DFT results

crystal & space group & system & theory & result \\
\hline
NiCuIn3 & P3m1, trigonal & - & r²SCAN+rVV10 & magnetic moment 0.00 μB per atom \\
Ti8P9(0001) surface & P-3m1, trigonal & - & r2SCAN & work function 5.74 eV \\
Ni4CoTe8 & P-3m1, trigonal & - & r2SCAN & formation energy -0.20 eV per atom \\
Ca5Mn2O8 & Immm, orthorhombic & - & r²SCAN+U & density 3.64 g/cm³; energy above competing phases 60 meV/atom \\
In2P3N7 & Cmc21 & - & r2SCAN & volume 12.8 Å³ per atom \\
ordered Hf0.25Ti0.75C & R-3m, rhombohedral & - & r2SCAN & magnetic moment 0.00 μB per atom \\
Ag4SiO5 & I-4, tetragonal & - & r2SCAN & volume 13.9 Å³ per atom \\
Ca3Y2SiS4 & C2/m & neutral S vacancy, S-rich & r2SCAN & formation energy 4.70 eV \\
KTa3Si6N12 & P-62m, hexagonal & - & r2SCAN & bulk modulus 110 GPa \\
Ca4InO & Cmcm, orthorhombic & - & rev-vdW-DF2 & volume 25.1 Å³ per atom \\
Ti15Sn4MoO40 & P1 & - & r²SCANh & formation energy -2.97 eV per atom \\
Hf3Ge & P42/n & dilute Cu solute & r2SCAN & heat of solution of Cu 0.09 eV; heat of solution of Cu at saturation 0.55 eV; change of volume by one atom of Cu -2.0 Å³; excess of the heat at saturation over that from the element 0.46 eV \\
SrCu6HgIn6O14(12-32) surface & R-3, rhombohedral & - & PBEsol & ionization energy 4.84 eV \\
ScRu2Ga & Fm-3m, cubic & - & r2SCAN & computed band gap 0.00 eV \\
Li2Ca5(CO3)6·2H2O & Pc & - & HSE06+D3 & computed least direct gap 7.06 eV; density 2.52 g/cm³; energy above competing phases 17 meV/atom \\
LiSr2Zn2GaN4 & P21/m, monoclinic & - & r2SCAN & electronic permittivity by r2SCAN 6.34 \\
Ca3Pt2 & P4/mbm & (100) surface & r2SCAN & surface energy 0.87 J/m² \\
Mg2CdS3(100) surface & Cmc21, orthorhombic & - & r2SCAN & surface energy 0.55 J/m² \\
Li3Sr5Ag2Te5F5 & P2/c, monoclinic & - & HSE06 & formation energy -2.32 eV per atom \\
BiCu24As7S32 & Cm & - & r²SCANh & volume 18.3 Å³ per atom \\
Ag2Ga2Te3S & C2 & interstitial H & r²SCAN+rVV10, against HSE06's band edges & defect's deepest level, from the nearer band edge 0.54 eV; defect's donor level, below the conduction-band bottom 0.54 eV; defect's acceptor level, above the valence-band top 0.89 eV; formation energy of interstitial H⁺ at the valence-band top 0.93 eV \\
NaTlCu12Al16Th2O48 & Cmmm & - & r2SCAN & formation energy -2.25 eV per atom \\
Nb3Al2C2 & P63/mmc & - & r2SCAN & volume 14.6 Å³ per atom \\
Pt3Ge(110) surface & Imma, orthorhombic & - & r2SCAN & surface energy 1.35 J/m² \\